Simulation summary

- CoRuCu$_{10}$ in Cm, #8: HSE06 hybrid DFT D(E) averaged from about 0.4 eV below to about 0.4 eV above E$_F$ 0.332 states/eV per atom, spin polarization near E$_F$ -17.92 %, largest local magnetic moment (spin contribution) 2.094 μB
- Zr$_3$NbCu$_2$ in P4/mmm, #123, W$_{Nb}$, 1 in 4: DFT (PBEsol) D(E) averaged from about 0.4 eV below to about 0.4 eV above E$_F$ 1.094 states/eV per atom
- EuAg2Si2 in Fmmm: TASK D(E) averaged from about 0.4 eV below to about 0.4 eV above E$_F$ 1.427 states/eV per atom, spin polarization near E$_F$ 83.63 %, largest local magnetic moment (spin contribution) 6.437 μB
- NiAg$_2$Al$_3$ in P$\bar{6}$m2, #187: DFT-LDA D(E) averaged from about 0.4 eV below to about 0.4 eV above E$_F$ 0.312 states/eV per atom